Computed values

[r²SCAN] Rb2Mo3O9(TeO3) in P31c, (10-10) surface: surface energy per unit area = 0.37 J/m²
[Boltzmann equation in r2SCAN+rVV10, with Cs's mass set to 10] Cs₂Ag₂Cu₂TaVTe₈ in P2, temperature: 300, mass of: Cs, mass: 10.0: κl,avg (300 K, BTE, r2SCAN, mass of one element modified) = 1.19 W m⁻¹ K⁻¹, lattice thermal conductivity along the most conductive direction at room temperature (BTE, r2SCAN, atomic mass of one element changed) = 1.69 W m⁻¹ K⁻¹, lowest directional κL at room temperature (r2SCAN, phonon BTE, mass of one element altered) = 0.41 W m⁻¹ K⁻¹, ratio of maximum to minimum directional lattice thermal conductivity at room temperature from the Boltzmann transport equation with r2SCAN and an altered atomic mass for one element = 4.16, κ_lat (avg., isotopically pure, 300 K, r2SCAN-BTE, mass of one element modified) = 1.20 W m⁻¹ K⁻¹, average phonon linewidth-to-frequency ratio at room temperature from the r2SCAN Boltzmann transport equation with the mass of one element modified = 3.10 %
[r²SCAN] ZnPbP8 in P21/m: volume = 21.4 Å³/atom
[r2SCAN+rVV10] ordered ScSb₀.₅As₀.₅ in R-3m: bulk modulus B = 83 GPa